{"compound": "tetragonal Zr2N", "space_group": "No. 141", "method": "HSE12s+SOC", "remark": "doubtful: it includes the strain energy of another functional's geometry", "structural energy difference relative to the P42/mnm form [meV atom⁻¹]": -1.35}
{"compound": "tetragonal NiTiSrAs2", "space_group": "No. 119", "method": "r2SCAN-L", "calculated energy gap [eV]": 0.00}